Computed values

r2SCAN+rVV10 gives the (001) surface of RaYbSbH (P4/nmm) a vacuum work function of 1.71 eV.
r2SCAN+rVV10 gives the (100) surface of ThPtGaGe2 (I4mm) a vacuum work function of 4.07 eV.
r2SCAN meta-GGA predicts that a (100) slab of orthorhombic BaNiP (Cmce) (spin polarization neglected) has a vacuum work function of 1.76 eV.
DFT (PBE) predicts that a (211) slab of Cr3Si-type Mo₃Al has a vacuum work function of 4.24 eV.
DFT (PBE) gives the (210) surface of LaAu (Fm-3m) a vacuum work function of 3.02 eV.
DFT (PBE) gives a (010) slab of orthorhombic Ba₂Pt₂Cd (Immm) a vacuum work function of 2.90 eV.
r2SCAN+rVV10 predicts that a (310) slab of tetragonal Ca₅HO₄ (I4/m) has a vacuum work function of 3.49 eV.
r2SCAN meta-GGA predicts that a (112) slab of tetragonal AcPt₂Ge₂ (I4/mmm) has a vacuum work function of 3.85 eV.
r2SCAN meta-GGA predicts that the (100) surface of TbNiSi2 (Cmcm) (no spin) has a vacuum work function of 4.17 eV.
DFT (PBE) predicts that a (010) slab of orthorhombic Ba₂La₇In₃N₃ (Cmmm) has a vacuum work function of 2.11 eV.
r2SCAN meta-GGA gives a (001) slab of tetragonal Rb₃W₂Co₄As₆ (I4/mmm) (spin polarization neglected) a vacuum work function of 1.58 eV.
r2SCAN meta-GGA predicts that a (111) slab of cubic TiNb (Pm-3m) has a vacuum work function of 3.61 eV.
r2SCAN meta-GGA predicts that a (001) slab of orthorhombic AcTlGe (Imma) has a vacuum work function of 4.12 eV.
DFT (PBE) gives a (110) slab of L21 YPd₂In a vacuum work function of 3.61 eV.
r2SCAN meta-GGA predicts that a (311) slab of cubic Lu₂OsIr (Fm-3m) has a vacuum work function of 3.42 eV.
r2SCAN meta-GGA gives a (111) slab of cubic Ir₂Si (Fm-3m) a vacuum work function of 5.21 eV.
r2SCAN meta-GGA predicts that the (11-20) surface of AcAlSi (P-6m2) has a vacuum work function of 3.63 eV.
r2SCAN meta-GGA predicts that the (010) surface of Ca2CuSi2 (Cmcm) has a vacuum work function of 2.70 eV.
r2SCAN+rVV10 predicts that a (110) slab of cubic BaIrP (P2₁3) has a vacuum work function of 1.98 eV.
r2SCAN+rVV10 predicts that a (100) slab of L10 VPt has a vacuum work function of 4.45 eV.
DFT (PBE) gives a (01-12) slab of trigonal RbCu₄S₄ (P-3m1) a vacuum work function of 3.85 eV.
r2SCAN meta-GGA predicts that the (11-20) surface of Ca3Co2Al4Si7 (P-3m1) (no spin) has a vacuum work function of 4.16 eV.
r2SCAN meta-GGA gives a (112) slab of tetragonal HfNi₂Si₂ (I4/mmm) (spin polarization neglected) a vacuum work function of 4.69 eV.
r2SCAN meta-GGA gives the (011) surface of LaPd2Si (Pnma) a vacuum work function of 2.33 eV.